Within rev-vdW-DF2, Mo2S2SeTe (No. 156) is found to have a cell parameter a of 3.294 Å, a length of lattice vector c of 13.00 Å, a mass density of 6.288 g cm⁻³, an average nearest-neighbor distance ⟨dNN⟩ of 2.495 Å, a minimum first-shell coordination distance d_min of Se of 2.542 Å and a longest Se bond length in the first coordination shell of 2.542 Å. TaNSe (No. 14) was studied in r²SCAN, where its cell parameter a equals 5.548 Å, its b lattice parameter equals 5.729 Å, its length of lattice vector c equals 5.585 Å, its mass density equals 10.37 g cm⁻³, its average nearest-neighbor distance ⟨dNN⟩ equals 2.258 Å and its conventional unit-cell parameter β equals 98.60 deg. Fe6YSm (No. 160) was studied in PBE, where its cell parameter a equals 5.127 Å and its length of lattice vector c equals 49.10 Å. MoWN2 (No. 44) (ε_[010] = -1.2%, uniaxial) was studied in PBE, where its cell parameter a equals 2.883 Å, its b lattice parameter equals 5.689 Å, its length of lattice vector c equals 15.00 Å, its mass density equals 12.47 g cm⁻³, its average nearest-neighbor distance ⟨dNN⟩ equals 2.174 Å and its minimum first-shell coordination distance d_min of N equals 2.160 Å. Al2ScYN4 (No. 25) (Pmm2 ordered phase, 62% dissimilar pairs) was studied in PBEsol, where its cell parameter a equals 3.273 Å, its b lattice parameter equals 4.171 Å, its length of lattice vector c equals 6.719 Å, its mass density equals 4.414 g cm⁻³ and its average nearest-neighbor distance ⟨dNN⟩ equals 2.019 Å. Within PBE+D3(BJ), TaMo3S6Se2 (Pm) (+2% biaxial strain in the (001) plane) is found to have a cell parameter a of 5.692 Å, a b lattice parameter of 3.286 Å, a length of lattice vector c of 12.08 Å, a mass density of 6.019 g cm⁻³, an average nearest-neighbor distance ⟨dNN⟩ of 2.445 Å and a minimum first-shell coordination distance d_min of Ta of 2.444 Å. Within PBE, a 2D sheet of Sb2Te3 is found to have a cell parameter a of 4.316 Å, an average nearest-neighbor distance ⟨dNN⟩ of 3.054 Å and a geometric thickness (center to center of the outermost atoms) of 7.407 Å. alpha-Ta2C (No. 164) (biaxial ε∥ = -1%, (0001) plane) was studied in PBEsol, where its cell parameter a equals 3.066 Å, its length of lattice vector c equals 4.952 Å, its mass density equals 15.40 g cm⁻³, its average nearest-neighbor distance ⟨dNN⟩ equals 2.171 Å, its minimum first-shell coordination distance d_min of Ta equals 2.171 Å and its longest Ta bond length in the first coordination shell equals 2.171 Å. In the lab, unstrained Ta2C (P-3m1) shows a density of 15 g/cm³. In the lab, unstrained Ta2C (anti-CdI2 type, P-3m1) shows a = 3.104, c = 4.939 Å (neutron powder diffraction).